compound & case & functional & remark & result \\
\hline
hydroxylated monoclinic HfO2(-111), with 2.3 terminal OH, 2.3 bridging OH and 2.3 H2O per nm² & surface Hf atom (bonded to 6 O, and to F of the adsorbate; 2.7 Å below the adsorbate-free surface's top heavy atom; one of 2 alike) beside reacted hexafluorobutadiene (split into F (on Hf) and C4F5 (on O)), coverage 0.76 per nm² & r²SCAN+rVV10 & other products may be lower & length of the shortest hafnium–oxygen bond 2.03 Å; maximum Hf–O bond length 2.23 Å; hafnium–fluorine bond distance to the adsorbate 2.10 Å \\
ferroelectric Pca2_1 ZrO$_2$(001) film sandwiched between W(110) electrodes under short-circuit conditions & 8 cation planes thick, bcc W strained to fit the film, abrupt single-domain model, polarization counted from cubic fluorite, with 1/2 H added for each outermost cation at its top interface, polarized toward the top interface, at the interface that the polarization points toward & r²SCAN+rVV10 & not checked against measurements & Δz$_{max}$ of the film's O beyond its outermost cations 0.92 Å \\
H$_2$O$_2$ adsorbate on the (110) face of fluorinated rutile SnO$_2$, 4.7 terminal F/nm² and 4.7 bridging F/nm² & molecular adsorption, coverage 0.78 nm⁻² & r²SCAN+rVV10 & the gap nearly closes, so it's sensitive to the cell and method & sum of the net atomic Bader charges over the adsorbate 0.17 e; vacuum level shift upon adsorption -0.23 eV \\
bare Mo(110) slab & C atom (bonded to 3 H and N; one of 9 alike) of intact adsorbed Ta(NMe2)5, surface concentration Γ = 0.89 nm⁻² & PBEsol ΔSCF on r²SCAN+rVV10 geometries & not checked against measurements; partly dissociated, with a bond stretched by over 18%; at best metastable, as a reacted form is lower & C 1s BE shift (adsorbate-free surface WF added, ref. C bonded to 3 H and N in PDMAT gas) -0.51 eV \\
bare Rh(111) slab & C atom (in C5H5Ru; bonded to H, 2 C and Ru; one of 5 alike) of reacted RuCp2 (split into C5H5Ru (on Rh) and C5H5 (on Rh)), surface concentration Γ = 1.01 nm⁻² & r²SCAN ΔSCF on r²SCAN+rVV10 geometries & its lab check passed, but had no case like this; other products may be lower & C 1s core-level binding energy (CLBE, Fermi-level reference, aligned to one measured peak) 284.50 eV \\
rhombohedral MoS$_2$ & I$_{\mathrm{S}}$ center, site 3a, first coordination shell 3 × Mo, average site–Mo distance 2.40 Å & DD-RSH-CAM & this method missed its lab check & most positive stable charge state 1 e; lower end of the stable charge-state range -1 e \\
indium zinc oxide (amorphous, 5 In per 1 Zn) & In atom (bonded to 6 O; 3.08 Å from the defect) at interstitial H (charge +1; as a hydroxyl; nearest metals In at 2.6 Å, In at 2.8 Å, In at 2.9 Å, In at 2.9 Å and In at 3.1 Å) & LAK on r²SCAN geometries & such values missed their lab check, which had only other elements; a learned potential made the glass & C_Q(¹¹⁵In) 198 MHz \\
aqueous conversion of [Ni(NH2OH)(OH)(H2O)4]⁺ (octahedral, triplet, ligand bound by 1 amine N, protonated at O on N) to [Ni(NH2O)(H2O)4]⁺ (octahedral, triplet, ligand bound by 1 O on N and 1 amine N) & balanced by liquid water; ligand, in any protonation state: hydroxylamine & PBE0-D3(BJ)/SMD//B3LYP-D4 with no outer waters & not checked against measurements & change in standard Gibbs free energy at 25 °C 29.2 kJ mol⁻¹ \\